{"compound": "hydroxyl-covered monoclinic ZrO2(-111) with a bridging OH density of 4.5 × 10¹⁴ cm⁻²", "system": "O atom (bonded to C and Si, and to Zr of the surface; accepting an H bond from O; one of 3 alike) of intact adsorbed Si(nPr)(OMe)3, coverage 0.75 per nm²", "method": "r²SCAN on r²SCAN+rVV10 geometries", "remark": "a bond of the surface opens", "Bader effective charge of oxygen in the ground state [e]": -1.38, "Bader charge of O with the core hole (hole charge included) [e]": -0.81, "increase in the adsorbate's Bader electron population with the core hole (an overestimate of the charge transfer)": 0.15, "full span of initial-state O 1s XPS shifts within the set of like atoms (highest − lowest) [eV]": 0.21}
{"compound": "aminated (001) surface of monoclinic HfO2 with 3.8 bridging NH2 and 3.8 bridging OH groups per nm²", "system": "surface O atom (bonded to Hf, and to C of the adsorbate; accepting an H bond from O; 0.6 Å above the adsorbate-free surface's top heavy atom) beside reacted hexafluorobutadiene (split into C4F5 (on O) and F (on Hf)), coverage 0.95 per nm²", "method": "r²SCAN on r²SCAN+rVV10 geometries", "remark": "the surface is metastable, as it has a lower form; other products may be lower", "Bader effective charge of oxygen in the ground state [e]": -1.24, "Bader charge of O with the core hole (hole charge included) [e]": -0.73}
{"compound": "MoSi2", "space_group": "No. 139", "system": "oxygen trapped by the silicon vacancy, O next to 2 Si and 1 Mo", "method": "r²SCAN", "Bader charge on O [e]": -1.52, "Bader atomic volume of oxygen [Å³]": 10.6}
{"compound": "β-Ga2O3", "system": "Be–S complex (Be_Ga–S_O), charge +1, on the Ga site with 4 O at 1.84 to 1.87 Å and the O site with 3 Ga at 1.84 to 1.94 Å", "method": "r²SCAN", "Bader charge on a single O atom at 2.0 Å from the defect centre [e]": -1.42, "2-atom average of the O net atomic charge (Bader) at 2.1 Å from the defect center [e]": -1.41, "Bader charge on a single O atom at 2.2 Å from the defect centre [e]": -1.17, "Bader charge on a single Ga atom at 2.9 Å from the defect centre [e]": 1.91, "net Bader charge of one gallium atom located 3.0 Å from the center of the defect, for the lower-valued of 2 kinds of site there [e]": 1.90, "Bader charge of one Ga atom 3.0 Å from the defect center (higher value of the 2 types at that distance) [e]": 1.99}
{"compound": "bixbyite Sc2O3", "system": "Mg–vacancy complex (Mg_Sc–V_O), charge -1, on the Sc site with 6 O at 2.12 Å, atom: O with 3 Sc at 2.05 to 2.13 Å and 1 Mg at 2.13 Å, 2.1 Å from the defect", "method": "r²SCAN", "remark": "leaves out electrons in basins with no nucleus", "ground-state partial charge on oxygen from Bader analysis [e]": -1.42, "defect-induced change in the Bader charge on oxygen [e]": -0.04}
{"compound": "low quartz (SiO2)", "system": "Ge–Cu complex (Ge_Si–Cu_i), charge +1, atom: O with 1 Si at 1.66 Å, 1 Ge at 1.79 Å and 1 Cu at 1.92 Å, 1.8 Å from the defect", "method": "r²SCAN", "ground-state partial charge on oxygen from Bader analysis [e]": -1.44, "defect-induced change in the Bader charge on oxygen [e]": 0.19}
{"compound": "alpha-quartz GeO2", "space_group": "P3121", "system": "vacancy of Ge next to a vacancy of O, charge -2, atom: O with 1 Ge at 1.68 Å, 2.0 Å from the defect", "method": "r²SCAN", "ground-state partial charge on oxygen from Bader analysis [e]": -1.21, "defect-induced change in the Bader charge on oxygen [e]": 0.05}
{"compound": "bare β-Si3N4(10-10)", "system": "O atom (bonded to C) of intact adsorbed CO, coverage 0.76 per nm²", "method": "r²SCAN on r²SCAN+rVV10 geometries", "remark": "a bond of the surface opens", "Bader effective charge of oxygen in the ground state [e]": -1.11}
{"compound": "(0001)-oriented α-Al2O3 with its surface hydroxylated to 15.3 bridging OH per nm²", "system": "surface O atom (bonded to H and 2 Al, and to Al of the adsorbate; donating 2 H bonds to O; 0.1 Å below the adsorbate-free surface's top heavy atom; one of 2 alike) beside the adsorbed product of the step O-AlH2(NEtMe2)* + H2O → O-AlH(OH)(NEtMe2)* + H2 (earlier: AlH3(NEtMe2) binds at O-H and loses H as H2), coverage 0.73 per nm²", "method": "r²SCAN on r²SCAN+rVV10 geometries", "remark": "the product may have lower forms", "Bader effective charge of oxygen in the ground state [e]": -1.56, "Bader charge of O with the core hole (hole charge included) [e]": -0.97, "full span of initial-state O 1s XPS shifts within the set of like atoms (highest − lowest) [eV]": 0.26}
{"compound": "Ru(0001)-(2×2) with 0.25 ML of O in hcp sites", "system": "O atom (bonded to H and P; donating an H bond to O; one of 2 alike) of intact adsorbed BuPO3H2, coverage 0.57 per nm²", "method": "r²SCAN on r²SCAN+rVV10 geometries", "Bader effective charge of oxygen in the ground state [e]": -1.49, "Bader charge of O with the core hole (hole charge included) [e]": -0.88, "increase in the adsorbate's Bader electron population with the core hole (an overestimate of the charge transfer)": 0.27, "full span of initial-state O 1s XPS shifts within the set of like atoms (highest − lowest) [eV]": 0.08}
{"compound": "Mo(110) with one threefold-site O atom per two top-layer Mo atoms (2×1 periodicity)", "system": "surface O atom (bonded to 3 Mo, and to Mo of the adsorbate; 0.1 Å above the adsorbate-free surface's top heavy atom) beside the adsorbed product of the step MoO2Cl2 → MoO2Cl* + Cl*, coverage 0.89 per nm²", "method": "r²SCAN on r²SCAN+rVV10 geometries", "remark": "the product may have lower forms", "Bader effective charge of oxygen in the ground state [e]": -1.12, "Bader charge of O with the core hole (hole charge included) [e]": -0.77}
{"compound": "hydroxylated hexagonal La2O3(0001), with 10.0 OH per nm²", "system": "surface O atom (bonded to H and 2 La, and to Ta of the adsorbate; donating an H bond to O; level with the adsorbate-free surface's top heavy atom) beside the adsorbed product of the step O-H* + Ta(NtBu)(NEt2)3 → O-Ta(NtBu)(NEt2)2* + HNEt2, coverage 0.83 per nm²", "method": "r²SCAN on r²SCAN+rVV10 geometries", "remark": "one of several forms of this termination; the surface is metastable, as it has a lower form; the product may have lower forms", "Bader effective charge of oxygen in the ground state [e]": -1.34}
{"compound": "clean Cu2O(111)", "system": "surface O atom (bonded to Cu, and to C and Zn of the adsorbate; 1.1 Å above the adsorbate-free surface's top heavy atom) beside reacted ZnEt2 (split into C2H5Zn (on Cu and O) and C2H5O (with O from the slab, with no bond to the surface)), coverage 0.81 per nm²", "method": "r²SCAN on r²SCAN+rVV10 geometries", "remark": "another termination may be more stable; the surface is metastable, as it has a lower form; includes a rearrangement of the slab; other products may be lower", "Bader effective charge of oxygen in the ground state [e]": -1.15, "Bader charge of O with the core hole (hole charge included) [e]": -0.72}
{"compound": "hydroxylated bixbyite In2O3(111) surface with 3.4 bridging OH groups per nm²", "system": "surface O atom (bonded to 3 In, and to In of the adsorbate; 0.4 Å below the adsorbate-free surface's top heavy atom) beside the adsorbed product of the step O-InMe2* + O3 → O-InMe(CH2-OOOH)* (earlier: InMe3 binds at O-H and loses Me as CH4), coverage 0.56 per nm²", "method": "r²SCAN on r²SCAN+rVV10 geometries", "remark": "the product may have lower forms", "Bader effective charge of oxygen in the ground state [e]": -1.29, "Bader charge of O with the core hole (hole charge included) [e]": -0.82}
{"compound": "orthorhombic Hf0.5Zr0.5O2 between W(001) electrodes with 6.0 more O per nm²", "system": "O atom (bonded to 2 W at 2.19 to 2.20 Å and 2 Hf at 2.23 to 2.25 Å; 2.6 Å from the defect's centre; 1.6 Å into the orthorhombic Hf0.5Zr0.5O2 from the electrode's outer plane that the polarization points away from) at an O vacancy (1.4 Å outside the electrode's outer plane that the polarization points away from) in a stack", "method": "r²SCAN", "remark": "one small model of the interface; the stack has a lower, rebuilt form; atoms move off their sites; the defect has rebonded away from its first site", "Bader atomic charge QB(O) in the electronic ground state [e]": -1.30, "number of screening electrons drawn onto the core-hole atom in states within roughly 1 eV of the Fermi energy": -0.02}
{"compound": "bare wurtzite ZnO(10-10)", "system": "O atom (in C3H7O; bonded to C, and to 2 Zn of the surface) of the adsorbed product of the step Ti(OiPr)4 → Ti(OiPr)3* + OiPr*, coverage 0.75 per nm²", "method": "r²SCAN on r²SCAN+rVV10 geometries", "remark": "the product may have lower forms", "Bader effective charge of oxygen in the ground state [e]": -1.19, "Bader charge of O with the core hole (hole charge included) [e]": -0.73, "increase in the adsorbate's Bader electron population with the core hole (an overestimate of the charge transfer)": 0.27}
{"compound": "ordered Hf0.5Zr0.5O2", "space_group": "No. 7", "system": "La–N complex (La_Hf–N_O), polar orthorhombic phase, Hf and Zr in alternate (001) planes, charge +2, on the O site with 2 Hf at 2.12 to 2.24 Å and 2 Zr at 2.15 to 2.26 Å", "method": "r²SCAN", "Bader charge on a single O atom at 3.8 Å from the defect centre [e]": -1.30, "Bader charge on a single O atom at 4.3 Å from the defect centre [e]": -1.30, "Bader charge on a single O atom at 4.7 Å from the defect centre [e]": -1.34, "Bader charge on a single Zr atom at 4.8 Å from the defect centre [e]": 2.68, "Bader charge on a single O atom at 5.0 Å from the defect centre [e]": -1.35, "Bader charge on a single O atom at 5.1 Å from the defect centre [e]": -1.31}
{"compound": "bare cubic TaN(100), distorted", "system": "O atom (bonded to C and Si, and to Ta of the surface; O-C 1.44 Å, O-Si 1.70 Å, O-surface Ta 2.23 Å) of intact adsorbed Si(OEt)4, coverage 0.65 per nm²", "method": "r²SCAN on r²SCAN+rVV10 geometries", "remark": "the thin slab distorts; the surface is metastable, as it has a lower form", "Bader effective charge of oxygen in the ground state [e]": -1.38}
{"compound": "hydroxylated rutile SnO2(110) with 4.7 terminal and 4.7 bridging OH per nm²", "system": "O atom (in HOZn; bonded to H and Zn; accepting an H bond from O) of the adsorbed product of the step O-ZnEt* + H2O → O-Zn(OH)* + C2H6 (earlier: ZnEt2 binds at O-H and loses Et as C2H6), coverage 0.78 per nm²", "method": "r²SCAN on r²SCAN+rVV10 geometries", "remark": "the product may have lower forms", "Bader effective charge of oxygen in the ground state [e]": -1.23, "Bader charge of O with the core hole (hole charge included) [e]": -0.76, "increase in the adsorbate's Bader electron population with the core hole (an overestimate of the charge transfer)": 0.21}
{"compound": "hafnon (HfSiO4)", "system": "F–vacancy complex (F_O–V_Hf), charge -3", "method": "r²SCAN", "2-atom average of the O net atomic charge (Bader) at 3.3 Å from the defect center [e]": -1.49, "Bader charge on a single Si atom at 3.4 Å from the defect centre [e]": 3.19, "3-atom average of the O net atomic charge (Bader) at 3.4 Å from the defect center [e]": -1.48, "Bader charge on a single O atom at 3.5 Å from the defect centre [e]": -1.49}
{"compound": "wurtzite BeO", "space_group": "No. 186", "system": "B–F complex (B_Be–F_O), charge -2", "method": "r²SCAN", "Bader charge on a single O atom at 2.7 Å from the defect centre [e]": -1.67, "Bader charge on a single O atom at 2.8 Å from the defect centre [e]": -1.67, "Bader charge on a single O atom at 2.9 Å from the defect centre [e]": -1.71, "Bader charge on a single O atom at 3.0 Å from the defect centre [e]": -1.69, "2-atom average of the O net atomic charge (Bader) at 3.1 Å from the defect center [e]": -1.72, "Bader charge on a single Be atom at 3.4 Å from the defect centre [e]": 1.72}
{"compound": "rhombohedral LaAlO3", "space_group": "No. 167", "system": "Ca–Hf complex (Ca_La–Hf_Al), charge 0, atom: O with 1 Al at 1.84 Å, 1 Hf at 2.00 Å, 1 Ca at 2.49 Å and 3 La at 2.75 to 3.07 Å, 2.0 Å from the defect", "method": "r²SCAN", "ground-state partial charge on oxygen from Bader analysis [e]": -1.46, "defect-induced change in the Bader charge on oxygen [e]": 0.09}